First-principles data

HSE06-D3(BJ)//r2SCAN+rVV10 gives the reaction O-H* + Zr(NMe2)4 → O-Zr(NMe2)3* + HNMe2 (first ligand exchange) on hydroxylated α-cristobalite SiO₂(101) with 4.9 single silanols per nm² (1.63 nm² cell) (remark: r2SCAN+rVV10 missed its lab check on barriers; no saddle was found; the barrier from the intact adsorbed state is unknown) a max(Ej − Ei) over all states i and later states j of the reaction path, including the desorbed state of 0.83 eV. HSE06-D3(BJ)//r2SCAN+rVV10 predicts that the reaction SiHCl* → Si* + HCl(g) (elimination from an adsorbed fragment; the group's Cl leaves with one of its own H atoms) bridging the two atoms of one dimer (Si and Si) on (001)-(2×1) surface of Si, clean away from the reaction site (2.36 nm² cell) (remark: not checked against measurements; the path was followed in a higher electronic state; the products lie above the transition state; the saddle covers only part of the step) has a max(Ej − Ei) over all states i and later states j of the reaction path, including the desorbed state of 2.67 eV. BEEF-vdW on rescaled rev-vdW-DF2 geometries gives outward diffusion of H at the Ru(0001) surface (the most weakly bound atom of an adsorbed layer of 10.5 H atoms/nm² (6 per cell), with the others left on the surface, from its most stable site 2.15 to 4.3 Å deep to that up to 2.15 Å deep) (remark: not checked against measurements) an overall energy barrier without zero-point correction of 0.63 eV.